amorphous InGaZnO4 of low density (5.24 g/cm³), O atom (neighbours Ga at 1.87 Å (which has 4 O), In at 2.04 Å (5 O), In at 2.11 Å (4 O); 2.51 Å from the defect) at an O vacancy holding one H (charge -1; as H on metal; the missing O was bonded to 1 Ga and 2 Zn; nearest metals Zn at 1.3 Å, Zn at 1.6 Å, Ga at 1.7 Å, In at 3.1 Å and Zn at 3.5 Å) by LAK ΔSCF on r2SCAN geometries (remark: not checked against measurements; a learned potential made the glass; metals trap two of the electrons, and in HSE06 such forms are almost never as stable as charge +1; without the cell's charged background, about 0.2 eV higher per unit of positive charge) => core-level O 1s binding-energy shift (relative to its element's mean in the defect-free film) -0.53 eV